Computed values

According to r²SCAN-D4//ωB97X-D3(BJ), the gas-phase dissociative electron attachment e⁻ + ZrCpMe → ZrMe + Cp⁻ (remark: not checked against measurements; a ground state's spin is unsure) has a thermochemical onset at 0 K of 2.78 eV.
According to PBE0-D3(BJ)//ωB97X-D3(BJ), the gas-phase ion-pair formation e⁻ + SnMeEt → SnMe⁺ + C2H5⁻ + e⁻ (remark: not checked against measurements) has a thermochemical onset at 0 K of 9.25 eV.